Simulation summary

DFT (PBE) gives SiC in #166 a ρ_calc of 3.00 g/cm3, a signed distance to the hull of all other phases (positive above) of 334 meV/atom and a cohesive energy (E_coh) of 6.08 eV atom⁻¹. When SiC (phase not stated) is measured, the density is 3.217 g/cm³ (298 K) and the cohesive energy is 1230 kJ/mol (enthalpy of atomization). DFT (r2SCAN) gives KCaCo4As4 in #123 a ρ_calc of 5.60 g/cm3, a signed distance to the hull of all other phases (positive above) of 18 meV/atom, a cohesive energy (E_coh) of 3.80 eV atom⁻¹ and an electronic DOS g(E_F) of 0.54 per eV per atom. HSEsol gives rhombohedral AgSbTe2 a ρ_calc of 7.40 g/cm3 and a signed distance to the hull of all other phases (positive above) of 21 meV/atom. Experimentally, AgSbTe2 (Fm-3m) has a density of 7.12 g/cm³ (X-ray density). r²SCAN+rVV10 predicts that β-PtBr2 in R-3 has a ρ_calc of 7.28 g/cm3, a signed distance to the hull of all other phases (positive above) of 31 meV/atom and a cohesive energy (E_coh) of 3.29 eV atom⁻¹. When PtBr2 (phase not stated) is measured, the density is 6.652 g/cm³ and the cohesive energy is 2.96 eV per atom (heats of formation). DFT (PBE) gives EuAl2Te4 in I422 a ρ_calc of 5.14 g/cm3, a signed distance to the hull of all other phases (positive above) of 15 meV/atom and a cohesive energy (E_coh) of 3.44 eV atom⁻¹. DFT (r2SCAN) predicts that NaSr2IO6 in #14 has a ρ_calc of 5.14 g/cm3, a signed distance to the hull of all other phases (positive above) of -56 meV/atom and a cohesive energy (E_coh) of 4.28 eV atom⁻¹. r²SCAN+rVV10 predicts that Na2CuBe3P3 in #8 has a ρ_calc of 2.88 g/cm3, a signed distance to the hull of all other phases (positive above) of 64 meV/atom and a cohesive energy (E_coh) of 3.60 eV atom⁻¹. DFT (r2SCAN) predicts that ZrBe2Si2 in #139 has a ρ_calc of 4.07 g/cm3, a signed distance to the hull of all other phases (positive above) of 296 meV/atom, a cohesive energy (E_coh) of 4.71 eV atom⁻¹ and an electronic DOS g(E_F) of 0.34 per eV per atom. r²SCAN+rVV10 gives BaAu2Se2 in #92 a ρ_calc of 7.95 g/cm3, a signed distance to the hull of all other phases (positive above) of 19 meV/atom and a cohesive energy (E_coh) of 4.03 eV atom⁻¹. DFT (r2SCAN) predicts that Na2LiSn2 in #88 has a ρ_calc of 4.02 g/cm3, a signed distance to the hull of all other phases (positive above) of 88 meV/atom, a cohesive energy (E_coh) of 2.27 eV atom⁻¹ and an electronic DOS g(E_F) of 0.29 per eV per atom. DFT (r2SCAN) predicts that Zr2Cu in #189 has a ρ_calc of 7.04 g/cm3, a signed distance to the hull of all other phases (positive above) of 113 meV/atom, a cohesive energy (E_coh) of 5.11 eV atom⁻¹ and an electronic DOS g(E_F) of 1.22 per eV per atom. r²SCAN+rVV10 predicts that RaAl2Po2Te2 in #66 has a ρ_calc of 5.95 g/cm3, a signed distance to the hull of all other phases (positive above) of 5 meV/atom and a cohesive energy (E_coh) of 3.62 eV atom⁻¹. DFT (PBE) gives VMnFeSi in #216 a ρ_calc of 7.08 g/cm3, a cohesive energy (E_coh) of 5.23 eV atom⁻¹ and an electronic DOS g(E_F) of 0.19 per eV per atom. DFT (PBE) predicts that La4Ge3 in #220 has a ρ_calc of 6.21 g/cm3, a signed distance to the hull of all other phases (positive above) of -31 meV/atom, a cohesive energy (E_coh) of 4.84 eV atom⁻¹ and an electronic DOS g(E_F) of 0.05 per eV per atom. r²SCAN+D4 predicts that AsPS2Br4 in #1 has a ρ_calc of 3.07 g/cm3 and a signed distance to the hull of all other phases (positive above) of 175 meV/atom. r²SCAN+D3 predicts that BaZn2BiSb in Pnma has a ρ_calc of 7.03 g/cm3 and a signed distance to the hull of all other phases (positive above) of 17 meV/atom. r²SCAN+U predicts that Mg3FeO4 in #166 has a ρ_calc of 4.20 g/cm3 and a signed distance to the hull of all other phases (positive above) of 11 meV/atom. DFT (r2SCAN) gives Cs2Au5 in #194 a ρ_calc of 10.18 g/cm3, a cohesive energy (E_coh) of 2.87 eV atom⁻¹ and an electronic DOS g(E_F) of 0.252 per eV per atom. r²SCAN+rVV10 gives Hf2BF2 in #164 a ρ_calc of 10.37 g/cm3, a signed distance to the hull of all other phases (positive above) of 105 meV/atom, a cohesive energy (E_coh) of 6.57 eV atom⁻¹ and an electronic DOS g(E_F) of 0.20 per eV per atom. r²SCAN+U predicts that Ba3FeO4 in #167 has a ρ_calc of 5.86 g/cm3 and a signed distance to the hull of all other phases (positive above) of -23 meV/atom. DFT (r2SCAN) gives V2BeB3 in #194 a ρ_calc of 4.92 g/cm3, a signed distance to the hull of all other phases (positive above) of 49 meV/atom, a cohesive energy (E_coh) of 5.94 eV atom⁻¹ and an electronic DOS g(E_F) of 0.31 per eV per atom. DFT (r2SCAN) gives CsTaF6 in P42/mcm a ρ_calc of 4.26 g/cm3, a signed distance to the hull of all other phases (positive above) of 17 meV/atom and a cohesive energy (E_coh) of 5.26 eV atom⁻¹. DFT (r2SCAN) gives SrCuN in #131 a ρ_calc of 5.28 g/cm3, a signed distance to the hull of all other phases (positive above) of 28 meV/atom and an electronic DOS g(E_F) of 0.018 per eV per atom. r²SCAN+U predicts that Cr3O8 in #2 has a ρ_calc of 3.13 g/cm3 and a signed distance to the hull of all other phases (positive above) of 65 meV/atom. r²SCAN+U gives MgFeO2 in C2/c a ρ_calc of 4.75 g/cm3. r²SCAN+U gives NdMnReO6 in #149 a ρ_calc of 6.63 g/cm3 and a signed distance to the hull of all other phases (positive above) of 92 meV/atom. r²SCAN+U gives AgMnF4 in #2 a ρ_calc of 4.63 g/cm3 and a signed distance to the hull of all other phases (positive above) of 31 meV/atom. DFT (r2SCAN) predicts that WRe2B in #62 has a ρ_calc of 18.63 g/cm3, a signed distance to the hull of all other phases (positive above) of 13 meV/atom, a cohesive energy (E_coh) of 7.55 eV atom⁻¹ and an electronic DOS g(E_F) of 0.46 per eV per atom. DFT (PBEsol) gives Ni6Si2B in #189 a ρ_calc of 7.76 g/cm3 and an electronic DOS g(E_F) of 0.43 per eV per atom. r²SCAN+rVV10 predicts that BiSn2Se2I3 in #12 has a ρ_calc of 5.95 g/cm3, a signed distance to the hull of all other phases (positive above) of 13 meV/atom and a cohesive energy (E_coh) of 2.89 eV atom⁻¹. r²SCAN+rVV10 predicts that CsAl2F7 in #51 has a ρ_calc of 3.75 g/cm3 and a cohesive energy (E_coh) of 5.21 eV atom⁻¹. DFT (PBE) predicts that Na2Ca3Bi3 in #193 has a ρ_calc of 4.97 g/cm3, a signed distance to the hull of all other phases (positive above) of 48 meV/atom, a cohesive energy (E_coh) of 2.60 eV atom⁻¹ and an electronic DOS g(E_F) of 0.81 per eV per atom.